Computed values

* olivine-type Li2ZnI4: HSE06 calculated band gap 4.30 eV
* EuRh6Si4 [P-6m2]: r2SCAN states at the Fermi level 0.64 per eV per atom
* K2YAcSe4 [P2/m]: r²SCAN+rVV10 distance to the next valence band 0.01 eV
* CaCuGe2O6 [C2/c]: r²SCAN+U formation energy -2.01 eV per atom
* Ba2Sn3S8 [C2/m]: r²SCAN+rVV10 shifted to the HSE06 gap refractive index at 589 nm (at 7° from a) 2.52, refractive index at 589 nm (nearly perpendicular to the ab plane) 2.60, refractive index at 589 nm (along b) 2.60
* BaAgZn2 [R3m]: r2SCAN mean Bader basin volume (Ba) 31.9 Å³, mean Bader basin volume (Ag) 26.7 Å³, mean Bader basin volume (Zn) 21.9 Å³
* Ba3Zn9Ga2 [Immm]: r2SCAN reflectance (450 nm) 50 %, reflectance (550 nm) 57 %, reflectance (633 nm) 59 %, reflectance (650 nm) 60 %
* K2PCl5 [I4mm]: r²SCAN+rVV10 nearest neighbours (P–Cl) 2.06 Å, nearest neighbours (K–Cl) 3.29 Å